DFT results

Al4 Ba1 Te7 in Pc was studied in HSE, where its theoretical band gap equals 2.37 eV.
Within HSE, Ce1 Mn1 O6 Sr2 in P2₁/c is found to have a theoretical band gap of 3.77 eV.
Ag1 O11 P3 V2 in C2/c was studied in HSE, where its theoretical band gap equals 2.89 eV.
Ba4Nb2TeO12 in R3m was studied in GW (G₀W₀@r2SCAN), where its theoretical band gap equals 4.98 eV.
Ga1 P3 Si1 in Pnma was studied in HSE, where its theoretical band gap equals 0.31 eV.
Within r²SCAN, Hf3 Pd4 Si4 in Immm is found to have a theoretical band gap of 0.00 eV.
In2 Mg3 Sr1 in C2/m was studied in r²SCAN, where its theoretical band gap equals 0.00 eV.
Cs2OsCl4F2 in I4/mmm was studied in HSE, where its theoretical band gap equals 2.10 eV.
Within HSE, Ac2 As2 N2 U1 in C2/m is found to have a theoretical band gap of 1.28 eV.
In3 Ti1 Zr2 in Cmmm was studied in r²SCAN, where its theoretical band gap equals 0.00 eV.
Within HSE, Ca1 In1 Li1 N2 in P2₁/c is found to have a theoretical band gap of 2.06 eV.
Within HSE, In1 K3 O9 Pu2 in P3̄m1 is found to have a theoretical band gap of 2.37 eV.
Fe1 Ru1 V1 in P3̄m1 was studied in r²SCAN, where its theoretical band gap equals 0.00 eV.
Within HSE, Cr2 Na2 Se6 Sn1 in C2/m is found to have a theoretical band gap of 1.68 eV.
Within HSE, LiInW₂O₈ (lithium indium tungstate) in C2/c is found to have a theoretical band gap of 4.62 eV.
Within HSE, C₂₂H₁₀Br₂F₄ in P1̄ is found to have a theoretical band gap of 3.19 eV.